hybrid DFT (HSE06) run on AgCu2GaS4 (space group I-42m), P substituting for S, 1 in 16 finished: density of states within about 0.4 eV of the Fermi level = 0.464 states/eV per atom
DFT (r2SCAN) run on Ir4ZrHf3Sb4 (space group P-42m) finished: density of states within about 0.4 eV of the Fermi level = 0.241 states/eV per atom, shear modulus (Hill average) = 67.92 GPa, Young's modulus (Hill average) = 177.6 GPa, elastic constant C11 = 254.4 GPa, elastic constant C12 = 105.5 GPa, elastic constant C13 = 104.8 GPa